Computed values

With MACE-MPA-0+D3(BJ) (machine-learned potential), we obtain for HfSSe [P3m1] (-3% uniaxial strain along [0001]) an E_strained − E_unstrained of 3.329 meV/atom and a tension-positive uniaxial stress of -1.725 GPa. Calculations on TiNiCuAl [P4mm, no. 99] (ε_biax = -1.2% in the (001) plane) with EAM (force field) (remark: doubtful: it relaxed to a cell whose proportions differ from the given one's by over 8%) yield an E_strained − E_unstrained of 0.644 meV/atom and an avg. in-plane stress (+ = tension) of -0.580 GPa. Calculations on InGa2P3 [Imm2, no. 44] (ε_biax = +1% in the (001) plane) with DFT (PBEsol) yield an E_strained − E_unstrained of 1.510 meV/atom and an avg. in-plane stress (+ = tension) of 1.165 GPa. Calculations on KCl (ε_biax = -1.2% in the (001) plane) with DFT (PBE) yield an E_strained − E_unstrained of 1.490 meV/atom and an avg. in-plane stress (+ = tension) of -0.535 GPa.